formula & theory & TS Al···Br distance (bond cleavage) [Å] & rigid-slab imaginary frequency at the first-order saddle point, given as a positive number [1/cm] & net QTAIM charge on the adsorbate in the transition state [e] & zero-point energy correction to the forward activation energy [eV] \\
\hline
surface reaction AlBr$_2$I* → AlBrI* + Br* on aluminum-terminated D023-ZrAl$_3$(110) & rev-vdW-DF2 & 2.94 & 43 & -1.34 & -0.01 \\